Computed values

compound & space group & case & theory & result \\
\hline
Co-Pt-Pd compound Co$_3$PtPd & No. 160 & (11$\bar{2}$0) surface plane, 6.6 Å slab & DFT-PBEsol & average nearest-neighbor distance 2.421 Å; height difference between the highest and lowest nuclei in the film 5.354 Å; minimum interatomic distance 2.295 Å \\
sodium lithium rhodium hydride (Na$_2$LiRhH$_6$) & No. 225 & - & DFT (LDA) & electron band mass 0.71 m0 \\
Mg-Sc-Zr compound Mg$_2$Sc$_2$Zr & - & (001)-oriented film, thickness ≈ 11 Å, indices referred to the ordered cell, Hg substituted for the outermost Mg & DFT-HSE06 & workfunction 3.97 eV \\
In2Al3Sb5 & I-4m2 & neutral Al-on-Sb antisite (site 1 of 3), 30-atom cell & DFT-HSE06 & theoretical maximum bandgap in the neighbourhood of the Fermi energy 1.106 eV; theoretical energy separation between the highest filled and lowest empty states 0.000 eV \\
ZrPtSe2Te2 & P-3m1 & Cr substituting for Pt, 1 in 4 & r²SCAN+rVV10 & lattice constant a 3.846 Å; lattice parameter c 12.34 Å; ⟨d⟩ from the doped site to its 6 NNs 2.700 Å; volumetric strain based on volume per atom -0.005 % \\
Fe-Ir-Ni compound FeIr$_2$Ni$_8$ & No. 12 & - & PET-OMat-S (machine-learned potential) & heat of formation -0.02 eV atom⁻¹ \\
V-Rh-Ga compound VRh$_2$Ga & No. 123 & - & DFT-r2SCAN & lattice constant a 2.806 Å; lattice parameter c 6.848 Å; mass per unit volume 10.06 g/cm^3; average nearest-neighbor distance 2.613 Å; minimum interatomic distance 2.605 Å \\
Mg$_3$ZnBi$_2$Sb$_2$N$_8$ & No. 1 & - & B3LYP & theoretical E$_{gap}$ 2.06 eV \\
ZrGeO4 & I41/a & (101) surface, 8.8 Å film & DFT-r2SCAN & theoretical E$_{gap}$ 3.90 eV \\
niobium molybdenum selenide (NbMo$_2$Se$_6$) & No. 8 & freestanding sheet, layer count 2 & rev-vdW-DF2 & workfunction 5.69 eV \\
Sc$_5$GeS$_4$ & - & (110)-oriented film, ~12 Å slab cut parallel to {210} of the cubic parent structure, with Lu occupying the outermost Sc sites & HSEsol+SOC & workfunction 2.29 eV \\
Cr-Ru compound CrRu$_5$ & No. 8 & neutral Cr-on-Ru antisite (site 1 of 5), 36-site supercell & DFT-r2SCAN & N(E) within ~0.4 eV of E$_F$ 0.905 states/eV per atom \\